First-principles data

Q: What does r²SCAN give for TiTaB3 (space group Cmcm)?
A: The magnitude of e²qQ/h at the Ta site is 695 MHz and the highest Ta NQR frequency is 146 MHz.